Calculated properties

When gaseous ZrCl(NMe2)2 (name: chlorobis(dimethylamido)zirconium) is calculated with ωB97X-D3(BJ), the Hirshfeld charge on the Zr atom is 0.51 e, the Hirshfeld charge on the Cl atom is -0.28 e, the Hirshfeld charge on each dimethylamido ligand is -0.12 e, the Hirshfeld spin population on the Zr atom is 0.95, the Hirshfeld spin population on the Cl atom is 0.02 and the Hirshfeld spin population on each dimethylamido ligand is 0.02. We ran r2SCAN+rVV10 on a bilayer of MoSSe (S-Mo-Se from the bottom) on MoSSe (Se-Mo-S from the bottom) midway between AbA BcB and AbA CaC stacking (sites labeled bottom to top, uppercase for anions, carriers induced equally by top and bottom gates, Fermi-Dirac occupations at 300 K, frozen geometry) (remark: not checked against measurements) and found that its electronic free energy relative to AbA BcB stacking with 3×10¹³ electrons per cm² is 15.76 meV per unit cell.